DFT results

Compound; Symmetry; Case; Method; Remark; Result
silicon-I; -; Co_i defect, lowest-energy structure on the migration pathway; DFT-r2SCAN; "a rival form or path lies close; this method missed its lab check"; isotropic principal value of the elastic dipole (positive if it expands the crystal) (charge 0) -0.5 eV
germanium-I; -; Co_Ge defect, lowest formation energy configuration for each q; HSEsol; -; isotropic principal value of the elastic dipole (positive if it expands the crystal) (charge -2, Fermi level at the valence band top) -0.1 eV
B1 magnesium oxide; -; Al_Mg defect, lowest formation energy configuration for each q; DFT-r2SCAN; not checked against measurements; isotropic principal value of the elastic dipole (positive if it expands the crystal) (charge +1, Fermi level at the valence band top) -3.4 eV
fcc Ir; Fm-3m; Sc on Ir's site; DFT-r2SCAN; the same calculation in PBEsol missed its lab check; isotropic principal value of the elastic dipole (positive if it expands the crystal) 7.2 eV
zinc-blende gallium phosphide; F-43m; Cu_i defect, lowest-energy structure on the migration pathway; DFT-PBEsol; not checked against measurements; isotropic principal value of the elastic dipole (positive if it expands the crystal) (charge +1, Fermi level at the valence band top) 4.6 eV
zinc-blende SiGe; -; Sn_Ge defect, ordered alloy, ground-state structure in each charge state; DD-r²SCAN; "the same atoms are lower as another defect; not checked against measurements"; isotropic principal value of the elastic dipole (positive if it expands the crystal) (charge 0) 5.8 eV
platinum; Fm-3m; Be_Pt defect; DFT-PBEsol; this method missed its lab check; isotropic principal value of the elastic dipole (positive if it expands the crystal) -8.8 eV
copper; Fm-3m; Be_Cu defect; DFT-r2SCAN; the same calculation in PBEsol missed its lab check; isotropic principal value of the elastic dipole (positive if it expands the crystal) -2.8 eV
rock-salt titanium nitride; -; Cd_Ti defect; DFT-r2SCAN; not checked against measurements; isotropic principal value of the elastic dipole (positive if it expands the crystal) 12.8 eV
B2 ruthenium aluminide; -; W_Al defect; DFT-PBEsol; not checked against measurements; isotropic principal value of the elastic dipole (positive if it expands the crystal) 4.3 eV
cubic zirconium nitride; -; O_N defect; DFT-r2SCAN; not checked against measurements; isotropic principal value of the elastic dipole (positive if it expands the crystal) 0.5 eV
aluminum; Fm-3m; V_Al defect; DFT-r2SCAN; the same calculation in PBEsol missed its lab check; isotropic principal value of the elastic dipole (positive if it expands the crystal) -2.3 eV
alpha-tantalum; -; Nb_Ta defect; RPBE; the same calculation in PBEsol missed its lab check; isotropic principal value of the elastic dipole (positive if it expands the crystal) -0.2 eV
Co; Fm-3m; Ti on Co's site; RPBE; this method missed its lab check; isotropic principal value of the elastic dipole (positive if it expands the crystal) 4.5 eV
C; Fd-3m; Cu on C's site, in its lowest form at each charge; DFT-HSE06; -; isotropic principal value of the elastic dipole (positive if it expands the crystal) (charge 0) 26.0 eV
CaF2-type nickel disilicide; -; Re_Ni defect; DFT-r2SCAN; not checked against measurements; isotropic principal value of the elastic dipole (positive if it expands the crystal) 5.5 eV
B2 NiAl; Pm-3m; Be on Ni's site; RPBE; not checked against measurements; isotropic principal value of the elastic dipole (positive if it expands the crystal) -0.5 eV
rock-salt titanium carbide; Fm-3m; Si_Ti defect; DFT-PBEsol; not checked against measurements; isotropic principal value of the elastic dipole (positive if it expands the crystal) -4.6 eV
ZB indium phosphide; -; O_P defect, lowest formation energy configuration for each q; DFT-HSE06; -; isotropic principal value of the elastic dipole (positive if it expands the crystal) (charge +1, Fermi level at the valence band top) -8.5 eV
cubic gallium arsenide; -; Ge_As defect, lowest formation energy configuration for each q; DFT-r2SCAN; -; isotropic principal value of the elastic dipole (positive if it expands the crystal) (charge -1, Fermi level at the valence band top) 0.6 eV
Ag; Fm-3m; Ir on Ag's site; RPBE; the same calculation in PBEsol missed its lab check; isotropic principal value of the elastic dipole (positive if it expands the crystal) -3.0 eV
fcc nickel; -; Ga_Ni defect; DFT-PBEsol; the same calculation in RPBE missed its lab check; isotropic principal value of the elastic dipole (positive if it expands the crystal) 3.2 eV
fcc rhodium; -; Li_Rh defect; DFT-PBEsol; this method missed its lab check; isotropic principal value of the elastic dipole (positive if it expands the crystal) -3.4 eV
3C-silicon carbide; F-43m; Nb_Si defect, lowest formation energy configuration for each q; DFT-HSE06; not checked against measurements; isotropic principal value of the elastic dipole (positive if it expands the crystal) (charge +1, Fermi level at the valence band top) 10.3 eV